Computed values

ZrSi2 (zirconium disilicide) (space group Cmcm, no. 63), substitutional Co on the Zr site / PBEsol on r²SCAN geometries (remark: not checked against measurements) / solution energy of Co relative to bulk Co and bulk Zr: 2.95 eV
monoclinic ZrO2 (space group P21/c), N on O's site next to Nb on Zr's site, charge +1, spin 1/2, on the O site with 3 Zr at a mean 2.09 Å, about C1 symmetry, nucleus: Zr with 6 O at 2.06 to 2.25 Å and 1 N at 2.19 Å, 2.19 Å from the atom with the most spin / DD-PBE0 on HSE06 geometries (remark: hardly checked against measurements for such a metal; this charge is never the stable one; the isotropic part lacks core polarization) / axial hyperfine parameter b of ⁹¹Zr (defined by A∥ = a + 2b): -1.22 MHz